{"compound": "orthorhombic CdLuCsTe3", "space_group": "Cmcm", "method": "r²SCAN", "crystal density [g/cm³]": 5.92, "signed distance to the hull of all other phases (positive above) [meV atom⁻¹]": -9, "cohesive energy [eV atom⁻¹]": 3.40, "expt.": "density 6.106 g/cm³ (orthorhombic, X-ray density)"}
{"compound": "orthorhombic NiK2As2", "space_group": "Cmcm", "method": "r²SCAN", "signed distance to the hull of all other phases (positive above) [meV atom⁻¹]": -26}
{"compound": "trigonal ZnPb2F6", "space_group": "P31c", "method": "PBEsol", "calculated smallest direct band-gap energy Eg,dir [eV]": 4.67}
{"compound": "orthorhombic FeTlSe2", "space_group": "Fdd2", "method": "r2SCAN+rVV10", "crystal density [g/cm³]": 6.31, "cohesive energy [eV atom⁻¹]": 3.56}
{"compound": "Cs3ScBr4Cl2", "space_group": "C2/c", "method": "PBE", "enthalpy of formation [eV atom⁻¹]": -1.93}
{"compound": "orthorhombic vanadium ferrite", "space_group": "Pmma", "method": "r²SCAN", "crystal density [g/cm³]": 5.07, "signed distance to the hull of all other phases (positive above) [meV atom⁻¹]": 38, "cohesive energy [eV atom⁻¹]": 5.56, "D(EF) [per eV per atom]": 0.38}
{"compound": "LaNiBe12", "space_group": "Fm-3c", "method": "r2SCAN+rVV10", "average volume per atom [Å3/atom]": 10.4}
{"compound": "tetragonal Ni2CoFe", "space_group": "I-4", "method": "r²SCAN", "enthalpy of formation [eV atom⁻¹]": -0.03}
{"compound": "CaNiF5", "space_group": "C2/c", "method": "PBE", "magnetization M [μB/atom]": 0.00}
{"compound": "NaSrAgC4", "space_group": "R3m", "method": "r²SCAN", "enthalpy of formation [eV atom⁻¹]": 0.25}
{"compound": "tetragonal AlCdLiP2", "space_group": "P-4m2", "method": "r2SCAN+rVV10", "enthalpy of formation [eV atom⁻¹]": -0.52}
{"compound": "monoclinic HgAg2RaSb2", "space_group": "P21/m", "method": "r2SCAN+rVV10", "magnetization M [μB/atom]": 0.00}